Calculated properties

- Bi$_3$LaSr$_3$ in P2$_1$3: r²SCAN shifted to the HSE06 gap + spin-orbit coupling direct absorption at 589 nm 39 per μm, efficiency of an ideal solar cell 0.5 μm thick by direct absorption 19.6 %
- K4HgNp3O12 in Im-3m: r²SCAN shifted to the HSE06 gap direct absorption at 589 nm 0.00 per μm, efficiency of an ideal solar cell 0.5 μm thick by direct absorption 2.2 %
- O$_6$RuScSr$_2$ in Fm$\bar{3}$m: r²SCAN shifted to the HSE06 gap direct absorption at 589 nm 0.00 per μm, efficiency of an ideal solar cell 0.5 μm thick by direct absorption 6.0 %
- Cd$_6$GeO$_8$ in Fm$\bar{3}$m: r²SCAN shifted to the HSE06 gap direct absorption at 589 nm 0.28 per μm, efficiency of an ideal solar cell 0.5 μm thick by direct absorption 7.4 %
- Ra2TaMoO6 in Fm-3m: r²SCAN+U shifted to the HSE06 gap direct absorption at 589 nm 0.00 per μm, efficiency of an ideal solar cell 0.5 μm thick by direct absorption 2.5 %
- AmBr$_6$Cs$_2$Li in Fm$\bar{3}$m: r²SCAN+rVV10 shifted to the HSE06 gap direct absorption at 589 nm 0.00 per μm, efficiency of an ideal solar cell 0.5 μm thick by direct absorption 7.9 %
- half-Heusler PtSbTm: r²SCAN shifted to the HSE06 gap direct absorption at 589 nm 25 per μm, efficiency of an ideal solar cell 0.5 μm thick by direct absorption 18.7 %
- Cs2TaCl6 in Fm-3m: r²SCAN+rVV10 shifted to the HSE06 gap direct absorption at 589 nm 0.00 per μm, efficiency of an ideal solar cell 0.5 μm thick by direct absorption 8.4 %
- ordered Ga$_{0.25}$Al$_{0.75}$Sb in P$\bar{4}$3m: r²SCAN+rVV10 shifted to the HSE06 gap direct absorption at 589 nm 1.7 per μm, efficiency of an ideal solar cell 0.5 μm thick by direct absorption 20.5 %
- HgRh$_2$Se$_4$ in Fd$\bar{3}$m: r²SCAN shifted to the HSE06 gap direct absorption at 589 nm 47 per μm, efficiency of an ideal solar cell 0.5 μm thick by direct absorption 23.5 %
- Cl$_6$CoCs$_2$K in Immm: r²SCAN+U+rVV10 shifted to the HSE06 gap direct absorption at 589 nm 0.00 per μm, efficiency of an ideal solar cell 0.5 μm thick by direct absorption 14.1 %
- HgIr$_2$S$_4$ in Fd$\bar{3}$m: r²SCAN shifted to the HSE06 gap direct absorption at 589 nm 0.68 per μm, efficiency of an ideal solar cell 0.5 μm thick by direct absorption 17.4 %
- ordered CsSn$_{0.25}$Ge$_{0.75}$Br$_3$ in Im$\bar{3}$m: r²SCAN+rVV10 shifted to the HSE06 gap direct absorption at 589 nm 15 per μm, efficiency of an ideal solar cell 0.5 μm thick by direct absorption 24.1 %
- cubic potassium hexabromostannate in Fm$\bar{3}$m: r²SCAN+rVV10 shifted to the HSE06 gap direct absorption at 589 nm 0.00 per μm, efficiency of an ideal solar cell 0.5 μm thick by direct absorption 6.0 %
- FeGaRuTa in F$\bar{4}$3m: r²SCAN shifted to the HSE06 gap direct absorption at 589 nm 12 per μm, efficiency of an ideal solar cell 0.5 μm thick by direct absorption 23.1 %
- AlCrFeTi in F$\bar{4}$3m: r²SCAN shifted to the HSE06 gap direct absorption at 589 nm 4.5 per μm, efficiency of an ideal solar cell 0.5 μm thick by direct absorption 13.1 %
- GaLiNiZr in F$\bar{4}$3m: r²SCAN shifted to the HSE06 gap direct absorption at 589 nm 66 per μm, efficiency of an ideal solar cell 0.5 μm thick by direct absorption 21.4 %
- GeS$_4$Te$_4$V$_4$ in F$\bar{4}$3m: r²SCAN shifted to the HSE06 gap direct absorption at 589 nm 36 per μm, efficiency of an ideal solar cell 0.5 μm thick by direct absorption 3.8 %
- pseudocubic P$_4$Si$_3$ in P$\bar{4}$3m: r²SCAN shifted to the HSE06 gap direct absorption at 589 nm 5.1 per μm, efficiency of an ideal solar cell 0.5 μm thick by direct absorption 25.1 %
- AmBa$_2$NpO$_6$ in Fm$\bar{3}$m: r²SCAN shifted to the HSE06 gap direct absorption at 589 nm 0.00 per μm, efficiency of an ideal solar cell 0.5 μm thick by direct absorption 12.8 %
- AlLiPdZr in F$\bar{4}$3m: r²SCAN shifted to the HSE06 gap direct absorption at 589 nm 64 per μm, efficiency of an ideal solar cell 0.5 μm thick by direct absorption 21.9 %
- CoScTe in F$\bar{4}$3m: r²SCAN shifted to the HSE06 gap direct absorption at 589 nm 25 per μm, efficiency of an ideal solar cell 0.5 μm thick by direct absorption 20.0 %
- CuSc$_5$Se$_8$ in F$\bar{4}$3m: r²SCAN shifted to the HSE06 gap direct absorption at 589 nm 1.7 per μm, efficiency of an ideal solar cell 0.5 μm thick by direct absorption 21.9 %
- HgRh$_2$S$_4$ in Fd$\bar{3}$m: r²SCAN shifted to the HSE06 gap direct absorption at 589 nm 2.1 per μm, efficiency of an ideal solar cell 0.5 μm thick by direct absorption 20.4 %
- mercury chromium sulfide in Fd$\bar{3}$m: r²SCAN shifted to the HSE06 gap direct absorption at 589 nm 1.9 per μm, efficiency of an ideal solar cell 0.5 μm thick by direct absorption 22.7 %
- cubic strontium manganite: r²SCAN+U shifted to the HSE06 gap direct absorption at 589 nm 0.049 per μm, efficiency of an ideal solar cell 0.5 μm thick by direct absorption 12.7 %
- CaCu3Pt4O12 in Im-3: r²SCAN shifted to the HSE06 gap direct absorption at 589 nm 0.18 per μm, efficiency of an ideal solar cell 0.5 μm thick by direct absorption 17.1 %
- Li2TlSb in Fm-3m: r²SCAN shifted to the HSE06 gap direct absorption at 589 nm 120 per μm, efficiency of an ideal solar cell 0.5 μm thick by direct absorption 14.2 %
- pyrochlore Lu$_2$O$_7$V$_2$: r²SCAN+U shifted to the HSE06 gap direct absorption at 589 nm 0.00 per μm, efficiency of an ideal solar cell 0.5 μm thick by direct absorption 6.5 %
- cubic cesium germanium bromide in Pm$\bar{3}$m: r²SCAN+rVV10 shifted to the HSE06 gap direct absorption at 589 nm 13 per μm, efficiency of an ideal solar cell 0.5 μm thick by direct absorption 26.9 %
- Li3Sb in Fm-3m: r²SCAN shifted to the HSE06 gap direct absorption at 589 nm 0.00 per μm, efficiency of an ideal solar cell 0.5 μm thick by direct absorption 1.1 %
- Al$_5$CuS$_8$ in F$\bar{4}$3m: r²SCAN shifted to the HSE06 gap direct absorption at 589 nm 0.00 per μm, efficiency of an ideal solar cell 0.5 μm thick by direct absorption 10.5 %